Calculated properties

compound	symmetry	case	method	result	measured
B-Nb2O5	C2/c	-	r2SCAN	formation energy from the elements -2.89 eV atom⁻¹	Nb2O5 (phase not stated): formation enthalpy -463.2 kcal/mol, or -2.869 eV/atom (298 K)
Cu2ZnGeSe2S2	Pmn21	-	Boltzmann equation in r2SCAN	off-diagonal share of the lattice thermal conductivity at 300 K from r2SCAN Boltzmann transport 2.00 %; anisotropy factor κ_lat(max)/κ_lat(min) at T = 300 K from the BTE with the r2SCAN meta-GGA 1.40; lattice thermal conductivity along the least conductive direction at 300 K (BTE, r2SCAN) 4.71 W/m-K; r2SCAN Boltzmann-equation mean phonon linewidth relative to frequency at 300 K 2.20 %; r²SCAN-calculated mean κ_ph at 300 K 5.9 W/m-K	-
Cs4O	I41/amd	(411) surface	r2SCAN+rVV10	WF 1.75 eV	-
pyrochlore Y2Ge2O7	Fd-3m	-	evGW0 from r2SCAN	smallest direct gap from eigenvalue self-consistent GW0 6.17 eV	-